According to r²SCAN+rVV10//rev-vdW-DF2, HF adsorbed on the Rh(111) surface precovered with 6.0 × 10^14 N atoms/cm² (slab area 1.01 × 10⁻¹⁴ cm² per cell) (remark: the same calculation in rev-vdW-DF2 missed its lab check on clean surfaces; the layer rearranges into a lower form than its reference; the slab's lower magnetic state isn't used) has an adsorption energy ΔE_ads (exothermic negative) of -0.33 eV and a ΔE_ads relative to the clean surface (positive = weaker adsorption) of -0.08 eV. According to RPA@PBEsol//r²SCAN+rVV10, HNMe2 adsorbed on β-Si3N4(0001) with 6.0 NH2 and 6.0 NH per nm² (molecular adsorption, coverage 0.67 nm⁻²) (remark: not checked against measurements) has an adsorbate binding energy E_b (more negative = stronger binding) of -0.27 eV. At the HSE06-D3//r²SCAN+rVV10 level, H2S precursor or reactant on a fluorinated monoclinic HfO2(-111) surface with 18.3 fluorine atoms per nm² (molecular adsorption, coverage 0.76 nm⁻²) (remark: not checked against measurements; the surface is metastable, as it has a lower form; a bond of the surface opens) shows an adsorbate binding energy E_b (more negative = stronger binding) of -0.72 eV. According to r²SCAN+rVV10, HF adsorbed on hydroxylated wurtzite ZnO(0001), with 5.6 bridging OH per nm² (coverage 0.92 per nm², intact) (remark: not checked against measurements; the slab has an unscreened polarization field; at best metastable, as a reacted form is lower in r2SCAN+rVV10) has an adsorbate binding energy E_b (more negative = stronger binding) of -0.57 eV. At the RPBE-D3//r²SCAN+rVV10 level, NMe3 adsorbed on amorphous Al2O3 with 7.2 OH per nm² (coverage 0.90 per nm², intact) (remark: not checked against measurements; one small patch, and a learned potential made the glass; the surface is metastable, as it has a lower form) shows an adsorbate binding energy E_b (more negative = stronger binding) of -1.35 eV. According to RPBE-D3//r²SCAN+rVV10, O3 on 1 ML H-capped 4H-SiC(0001) (one H atop each top Si) (molecular adsorption, coverage 1.02 nm⁻²) (remark: not checked against measurements; at best metastable, as a reacted form is lower in r2SCAN+rVV10) has an adsorbate binding energy E_b (more negative = stronger binding) of -0.15 eV. According to optB88-vdW//rev-vdW-DF2, Al(pentane-2,4-dionato)I2 adsorbate on CoAl(110) with mixed Al/Co termination (acac: acetylacetonate) (remark: the same calculation in rev-vdW-DF2 missed its lab check; an adsorbate has partly split; some starts fell apart, so it may be short-lived) has an adsorption energy ΔE_ads (exothermic negative) of -3.24 eV and an energy of formation from Al(s), CH4(g), H2O(g), HI(g) and H2(g) of -2.22 eV. At the optB88-vdW//rev-vdW-DF2 level, MoI3/Mo(321) (remark: the same calculation in rev-vdW-DF2 missed its lab check; a bond is so stretched that an adsorbate may be little more than its pieces; some starts fell apart, so it may be short-lived) shows an adsorption energy ΔE_ads (exothermic negative) of -8.11 eV and a formation energy relative to Mo(s), HI(g) and H2(g) of -7.53 eV.